First-principles data

crystal & method & remark & result \\
\hline
film of iron(100) on Cu2HgGeS4(001) & r²SCAN+rVV10 with HSE06 band edges & this method failed a lab check: a barrier's change between two metals on one substrate & electron barrier 0.59 eV; hole barrier 0.49 eV \\
InGaSb2(100) [zincblende (110)] deposited on SiGe(110) & r²SCAN+rVV10 with HSE06 band edges & - & valence offset (film less substrate) 0.01 eV; conduction offset (film less substrate) -0.88 eV \\
film of niobium(110) on antimony trisulfide (100) & r²SCAN+rVV10 with HSE06 band edges & this method failed a lab check: a barrier's change between two metals on one substrate & electron barrier 0.95 eV; hole barrier 0.83 eV \\
MgSe0.5625Te0.4375/InP0.5625Sb0.4375 interface, strained to MgSe0.5625Te0.4375 (110) & HSE06+SOC & - & hole barrier from the first layer into the second -1.383 eV; calculated first layer's gap 2.890 eV; calculated second layer's gap 0.497 eV \\
Mg(0001) on WO3(010) (monoclinic tungsten trioxide structure) & r²SCAN+rVV10 & this method failed its lab check & work of separation 2.01 J/m²; work of adhesion (at most twice the metal's surface energy) 1.33 J/m²; contact angle 0 degrees \\
trinickel diselenide (10-11) on lithium zinc phosphide (110) & r²SCAN+rVV10 & - & shortest distance across 2.28 Å; interface dipole 1.07 eV \\
C2/m TaSb2(001) on Pa-3 CuS2(110) & r²SCAN+rVV10 & - & work of separation 3.25 J/m²; shortest distance across 2.38 Å; contact potential -1.64 eV \\
film of ThRh3(111) on tin niobate (100) & r²SCAN+rVV10 with HSE06 band edges & this method failed a lab check: a barrier's change between two metals on one substrate & electron barrier 0.55 eV; hole barrier 1.93 eV \\
I-42d CuAlS2(110) on Fd-3m Si(110), fit 2 & r²SCAN+rVV10 & not checked against measurements & valence offset (film less substrate) -0.74 eV; conduction offset (film less substrate) 0.76 eV \\
ScPtSb(100) on tetragonal barium titanate (100) & r²SCAN+rVV10 & - & work of separation 1.44 J/m²; shortest distance across 2.05 Å; interface dipole 0.03 eV \\
gallium nitride (11−20)/aluminum(111) interface & r²SCAN+rVV10 & - & spacing 2.15 Å \\
crystalline ScVN2 on amorphous HfO2 with 7 O/nm² between them & r²SCAN with HSE06 band edges & a learned potential made the glass; doubtful & hole barrier 2.811 eV \\
film of NbGa3(112) on Ca3BN3(110) & r²SCAN+rVV10 with HSE06 band edges & this method failed a lab check: a barrier's change between two metals on one substrate & electron barrier 0.32 eV; hole barrier 0.97 eV \\
InGaSb2(112) [zincblende (110)] deposited on zinc tin antimonide (110), coincidence cell 2 & r²SCAN+rVV10 with dielectric-dependent hybrid r²SCAN band edges & not checked against measurements & valence offset (film less substrate) 0.04 eV; conduction offset (film less substrate) -0.22 eV \\
P42/nmc ZrO2(001) on I-42m Cu2ZnSiTe4(001) & r²SCAN+rVV10 with HSE06 band edges & - & valence offset (film less substrate) -4.16 eV; conduction offset (film less substrate) 0.66 eV \\
rhodium(100) on LuMg(100) & r²SCAN+rVV10 & - & work of separation 5.06 J/m²; shortest distance across 2.71 Å; contact potential 1.96 eV \\